DFT results

Sr4Pd2Ag3 (C2/m) / DFT (r2SCAN) / shortest Pd–Ag bond length: 2.80 Å / shortest Sr–Pd bond length: 3.00 Å
KAg7Br12 (Im-3) / r2SCAN+rVV10 / shortest Ag–Br bond length: 2.66 Å / shortest K–Br bond length: 3.67 Å
TiFeNiIr (Pmmm) / DFT (r2SCAN) / shortest Fe–Ni bond length: 2.60 Å / shortest Ti–Ir bond length: 2.60 Å
Y2Au3Ga5 (Cmc21) / DFT (r2SCAN) / shortest Au–Ga bond length: 2.56 Å / shortest Y–Au bond length: 2.93 Å / shortest Y–Ga bond length: 3.01 Å
Ba2MgAu3In4 (P-4m2) / DFT (r2SCAN) / shortest Au–In bond length: 2.79 Å / shortest Mg–In bond length: 2.86 Å / shortest Ba–Au bond length: 3.63 Å
W4BeB3 (Pmm2) / DFT (r2SCAN) / NN B–B separation: 1.88 Å / shortest Be–B bond length: 1.92 Å / shortest W–B bond length: 2.34 Å / shortest W–Be bond length: 2.34 Å
Cs2HgBr (Cmcm) / r2SCAN+rVV10 / NN Hg–Hg separation: 3.00 Å / shortest Cs–Br bond length: 3.56 Å
LaNiBC (P4/nmm) / DFT (r2SCAN) / shortest B–C bond length: 1.48 Å / shortest Ni–B bond length: 2.16 Å / shortest La–C bond length: 2.69 Å
SrAl2SiO6 (C2/c) / DFT (r2SCAN) / shortest Si–O bond length: 1.61 Å / shortest Al–O bond length: 1.76 Å / shortest Sr–O bond length: 2.44 Å
UOF4 (R3m) / DFT (r2SCAN) / shortest U–O bond length: 1.76 Å / shortest U–F bond length: 1.95 Å
IrTeCl2 (C2/m) / DFT (r2SCAN) / shortest Ir–Cl bond length: 2.36 Å / shortest Ir–Te bond length: 2.59 Å
LaRhSe3 (Pnma) / DFT (r2SCAN) / shortest Rh–Se bond length: 2.47 Å / shortest La–Se bond length: 3.09 Å
Cu2AuAlS4 (I-42m) / DFT (r2SCAN) / shortest Al–S bond length: 2.26 Å / shortest Cu–S bond length: 2.28 Å / shortest Au–S bond length: 2.45 Å
SrMgRh2Ga2 (P-3m1) / DFT (r2SCAN) / shortest Rh–Ga bond length: 2.52 Å / shortest Mg–Rh bond length: 2.69 Å / shortest Sr–Ga bond length: 3.32 Å
AuSi (Cmcm) / DFT (r2SCAN) / NN Si–Si separation: 2.38 Å / shortest Au–Si bond length: 2.46 Å
Cs2PdPu3O12 (R-3) / r2SCAN+U / shortest Pu–O bond length: 1.92 Å / shortest Pd–O bond length: 1.98 Å / shortest Cs–O bond length: 3.37 Å
NaSi (C2/c) / DFT (r2SCAN) / NN Si–Si separation: 2.38 Å / shortest Na–Si bond length: 2.86 Å
ordered K0.5Na0.5TlCl4 (I-4) / r2SCAN+rVV10 / shortest Tl–Cl bond length: 2.46 Å / shortest Na–Cl bond length: 2.94 Å / shortest K–Cl bond length: 3.07 Å
MnRh4In3 (P4/mmm) / DFT (r2SCAN) / shortest Mn–Rh bond length: 2.73 Å / shortest Rh–In bond length: 2.73 Å
BaAuGe3 (I4mm) / DFT (r2SCAN) / shortest Au–Ge bond length: 2.63 Å / shortest Ba–Ge bond length: 3.45 Å
La6Y5Sc (Immm) / DFT (r2SCAN) / shortest La–Sc bond length: 3.54 Å / shortest La–Y bond length: 3.56 Å
Ti2AgAu (Pmma) / DFT (r2SCAN) / shortest Ti–Au bond length: 2.71 Å / shortest Ti–Ag bond length: 2.76 Å
CaCoAuP (P4/nmm) / DFT (r2SCAN) / shortest Co–P bond length: 2.21 Å / NN Au–Au separation: 2.70 Å / shortest Ca–P bond length: 3.02 Å
MgIn (Pmma) / DFT (r2SCAN) / shortest Mg–In bond length: 3.10 Å